Calculated properties

Compound & Symmetry & Case & Method & Remark & Result \\
\hline
trilithium niobate (Li3NbO4) & I-43m & (100)-oriented surface, terminated by Li3O3 over NbO, from the bulk band edges & HSE06 hybrid DFT & - & EA 1.77 eV \\
Li3Zn2SbO6 & C2/m & O vacancy, site 4i at 0.26 0 0.73 & DD-RSH-CAM & further charges may be stable & (+2/0) thermodynamic transition level above the valence band edge 3.68 eV; (+2/0) thermodynamic transition level below the conduction band edge 2.68 eV \\
zinc-blende ZnS & - & chromium interstitial migration, +1 charge state, unpaired electrons: 5 & RPA+ on HSE06's orbitals & this method missed its lab check & migration energy for three-dimensional diffusion 0.58 eV \\
C8H2Cl2O4Zn & P21/c & - & HSE06 hybrid DFT & - & calculated band gap of the monolayer 4.04 eV \\
Cu2HfTe2S & C2/m & magnesium atom occupying a copper lattice site, Wyckoff position 4i (0.05, 0, 0.14), at the chemical potential limit that most favours the defect & r²SCAN with HSE06 band edges & - & defect formation energy at the valence band maximum (q = +1) 0.67 eV; defect formation energy at the valence band maximum (q = 0) 1.04 eV \\
SrCaZnP2 & Cmc21 & P vacancy, site 4a at 0 0.42 0.8 & r²SCAN with HSE06 band edges & further charges may be stable & (+2/+1) thermodynamic transition level above the valence band edge 0.15 eV; (+2/+1) thermodynamic transition level below the conduction band edge 0.85 eV \\
chalcopyrite TlCuS2(101) & - & terminated by a half layer of S over Cu & r2SCAN meta-GGA & - & Δz of surface S (positive away from the slab center) -0.03 Å \\
Cu2InAlSe4 & I-4 & Mg on Cu's site, site 2c at 0 0.5 0.25, in the growth that favours it most & r²SCAN with HSE06 band edges & - & defect formation energy at the valence band maximum (q = +1) -0.45 eV; defect formation energy at the valence band maximum (q = 0) 1.00 eV \\
skutterudite iridium triarsenide(110) & - & terminated by 2 As over Ir2As2 and, on the other side, terminated by As over 2 As & r2SCAN meta-GGA & - & average surface energy 1.42 J/m²; depth of empty surface states below the conduction band minimum 0.85 eV; average of the principal surface stresses (mean of both faces, tension positive) -0.2 N/m \\
LaBiAl2O6(130) & Imm2 & terminated by a half layer of LaO over O & r2SCAN meta-GGA & - & Δz of surface O (positive away from the slab center) -0.06 Å; Δz of surface La (positive away from the slab center) -0.19 Å \\
Cr3Al4(103) & I4/mmm & terminated by a half layer of Cr over Cr and Al & r2SCAN meta-GGA & - & specific surface energy 1.90 J/m² \\
TiN & Fm-3m & Mn migration by the vacancy mechanism, rock-salt, on Ti's site, paired with a vacancy of Ti & r2SCAN meta-GGA & - & migration barrier in all three dimensions 3.47 eV; highest solute-jump saddle-point energy Esp 1.76 eV \\
monoclinic BaBiO3 & C2/m & interstitial H, in the growth that favours it most & r²SCAN with HSE06 band edges & further charges may be stable & midgap formation energy 0.62 eV \\
BiIn3S4 & Cc & sulfur on the bismuth site, under the most favorable growth conditions for the defect & r²SCAN+rVV10 with HSE06 band edges & - & defect formation energy at the valence band maximum (q = +1) 0.18 eV; defect formation energy at the valence band maximum (q = -1) 2.14 eV \\
monoclinic hafnium dioxide & - & aluminum–aluminum defect pair (Al_Hf–Al_Hf) & HSE06 hybrid DFT & the host may rearrange around Al_Hf–Al_Hf(+2); a lower state of Al_Hf–Al_Hf(+2) may be missing & (+2/0) thermodynamic transition level above the valence band edge 0.62 eV; (+2/0) thermodynamic transition level below the conduction band edge 5.07 eV \\
Tc3Se4I & P21/c & interstitial hydrogen & r²SCAN+rVV10 with HSE06 band edges & - & no. of unpaired electrons for defect charge +1 0.00; no. of unpaired electrons for defect charge 0 1; no. of unpaired electrons for defect charge -1 0.00 \\
BaAgSF & P4/nmm & promethium atom occupying a silver lattice site & r²SCAN with HSE06 band edges & - & number of unpaired electrons outside 4f shells in charge state +2 0.00; number of unpaired electrons outside 4f shells in charge state +1 1; number of unpaired electrons outside 4f shells in charge state 0 0.00 \\
KZn4P3 & R-3m & Ni on Zn's site, site 6c at 0 0 0.2 & HSE06 hybrid DFT & - & (-1/-2) thermodynamic transition level above the valence band edge 1.11 eV; (-1/-2) thermodynamic transition level below the conduction band edge 0.08 eV \\
pseudocubic Si3P4 & P-43m & (110) surface, ending in P over 2 Si, from the bulk band edges & HSE06 hybrid DFT & - & EA 4.34 eV \\
sulvanite-type copper tantalum telluride & - & copper self-interstitial, under the most favorable growth conditions for the defect & r²SCAN+rVV10 with HSE06 band edges & - & midgap formation energy 0.86 eV \\
BaSr3F8 & Pm-3m & vanadium atom occupying a strontium lattice site & DD-RSH-CAM & - & (+3/+2) thermodynamic transition level above the valence band edge 1.84 eV; (+3/+2) thermodynamic transition level below the conduction band edge 10.65 eV; (+2/+1) thermodynamic transition level above the valence band edge 3.87 eV; (+2/+1) thermodynamic transition level below the conduction band edge 8.61 eV; (+1/0) thermodynamic transition level above the valence band edge 7.87 eV; donor ionization energy (+1/0) 4.61 eV \\
MnAlCrO4 spinel(110) & Imma & terminated by a half layer of Mn over 2 O, from the bulk band edges & HSE06 hybrid DFT & - & EA 1.62 eV \\
PbVO3Cl(101) & Pnma & terminated by Cl over Pb, Cl, O and Pb, from the bulk band edges & r²SCAN+rVV10 & - & EA 5.35 eV \\
Ba4TiSb4 & P42/nmc & interstitial hydrogen & r²SCAN+rVV10 with HSE06 band edges & - & zero-phonon line for hole capture in charge state 0 0.69 eV; reorganization energy for hole capture by the q = 0 defect 0.22 eV; avg. phonon energy (h⁺ capture at q = 0) 22 meV; lower bound on the electron–phonon coupling strength (Huang–Rhys S) for hole capture at defect charge 0 9.9; classical activation energy for non-radiative capture of a hole by the defect with charge 0 0.25 eV; PL peak position for radiative hole capture by the 0 charge state 0.47 eV \\